DFT results

| compound | case | method | remark | result |
|---|---|---|---|---|
| amorphous In-Ga-Zn oxide (In:Ga:Zn = 2:2:1) | In atom (bonded to 6 O; 2.70 Å from the defect) at interstitial H (charge +1; as a hydroxyl; nearest metals Zn at 2.4 Å, Zn at 2.6 Å, In at 2.7 Å, In at 2.7 Å and In at 2.8 Å) | LAK on r²SCAN geometries | such values missed their lab check, which had only other elements; a learned potential made the glass | indium-115 quadrupolar coupling C_Q -149 MHz |
| gas-phase dissociation Mo(iPr)F5 → MoF5 + iPr | - | B2GP-PLYP-D3(BJ)//ωB97X-D3(BJ) | not checked against measurements | bond dissociation energy at 0 K 1.14 eV |